Calculated properties

At the HISS level, Au4Cu3Mn2 (C2/m, No. 12) shows a density of states within about 0.2 eV of the Fermi energy of 0.217 states/eV per atom, a DOS spin polarization near EF of -6.42 % and a maximum local spin moment of 4.534 μB.